First-principles data

Within r²SCAN+rVV10, monoclinic RbMgSiTe3 (space group C2/m) is found to have a shear elastic modulus of 15 GPa and a Young's modulus (Y) of 37 GPa.